According to r2SCAN with HSE06 band edges, a Vac_O center in calcium ferrite-type SrSc2O4 (site 4c at 0.07 0.25 0.57) (remark: further charges may be stable) has a N_unpaired (q = +2) of 0.00, a N_unpaired (q = +1) of 1 and a N_unpaired (q = 0) of 0.00.
According to r2SCAN with HSE06 band edges, a Zr_Sc center in double perovskite Ba2ScSbO6 has a N_unpaired (q = +1) of 0.00 and a N_unpaired (q = 0) of 1.
According to r2SCAN with HSE06 band edges, an Ac_i center in AcSF [P4/nmm, No. 129] (remark: further charges may be stable) has a N_unpaired (q = +3) of 0.00 and a N_unpaired (q = +2) of 1.
According to r2SCAN with HSE06 band edges, a B_Si center in kyanite (Al2SiO5) [P-1, No. 2] (site 2i at 0.21 0.7 0.07) (remark: further charges may be stable) has a N_unpaired (q = 0) of 1 and a N_unpaired (q = -1) of 0.00.
According to r2SCAN with HSE06 band edges, a Si_B center in Ba2Mg(BO3)2 [R-3m, No. 166] has a N_unpaired (q = +1) of 0.00, a N_unpaired (q = 0) of 1 and a N_unpaired (q = -1) of 0.00.
At the r2SCAN+rVV10 with HSE06 band edges level, a Vac_Te center in MgZnTe2 [I-42d, No. 122] (remark: further charges may be stable) shows a N_unpaired (q = +2) of 0.00, a N_unpaired (q = 0) of 0.00, a N_unpaired (q = -1) of 1 and a N_unpaired (q = -2) of 0.00.
At the r2SCAN with HSE06 band edges level, interstitial Nb in R-Nb2O5 [C2/m] (remark: further charges may be stable) shows a N_unpaired (q = +5) of 0.00, a N_unpaired (q = +4) of 1, a N_unpaired (q = +3) of 0.00 and a N_unpaired (q = +1) of 0.00.
At the r2SCAN with HSE06 band edges level, a Cl_O center in PbUO4 [Pbcm, No. 57] (site 8e at 0.3 0.09 0.58) shows a N_unpaired (q = +1) of 0.00 and a N_unpaired (q = 0) of 1.